DFT results

Formula & Space group & Case & measured & Method & Result \\
\hline
LaH2I & R-3m & +3% shear strain between [11-20] and [1-100] & - & rVV10 & calculated smallest direct gap 2.598 eV \\
ZnIn2O2Se2 & C2, No. 5 & - & - & DFT-HSE06 & calculated smallest direct gap 0.818 eV \\
Ga2TeS & P63mc, No. 186 & (0001) in-plane biaxial strain of +2.4%, no out-of-plane cell relaxation & - & HSE06+D3 & calculated smallest direct gap 1.467 eV; energy relative to the unstrained cell 10.93 meV/atom; mean in-plane stress, positive in tension 2.342 GPa \\
Mg2CdZnO4 & R-3m & - & - & PBEsol+D3(BJ) & calculated smallest direct gap 1.776 eV \\
GaCl2I & C2/m & - & - & HSE06+D3 & calculated smallest direct gap 4.237 eV \\
YSc3In2N6 & P3m1, No. 156 & (10-10) in-plane biaxial strain of +4.5%, no out-of-plane cell relaxation & - & HISS & calculated smallest direct gap 2.472 eV; energy relative to the unstrained cell 71.57 meV/atom; mean in-plane stress, positive in tension 19.04 GPa \\
Be2Hg2STe3 & Pmm2, No. 25 & - & - & WC & calculated smallest direct gap 0.175 eV \\
Tl2TiBr6 & C2/m, No. 12 & in the unit cell of Tl2ZrBr6 & - & DFT (LDA) & calculated smallest direct gap 1.447 eV \\
BeZn4Se2Te3 & Cm, No. 8 & at p = 1 GPa & - & DFT-HSE06 & calculated smallest direct gap 2.174 eV \\
KNaMg2As2 & P4mm, No. 99 & - & - & DFT-HSE06 & calculated smallest direct gap 1.700 eV \\
Ag2Ga2SeSTe2 & C2, No. 5 & - & - & evGW0@r²SCAN & calculated smallest direct gap 1.454 eV \\
Sc2Se3 & Pnma & - & Sc2Se3 (Fddd): band gap = 2.13 eV & SCAN & calculated smallest direct gap 0.458 eV \\